[r2SCAN+rVV10] Zn-doped Ir(111) with 0.25 ML Zn substituted in the surface layer (remark: the program warned about an electronic state; the added element's arrangement is assumed): Ir d-band center relative to E_F, topmost layer = -2.10 eV, Zn d-band center relative to E_F, topmost layer = -6.70 eV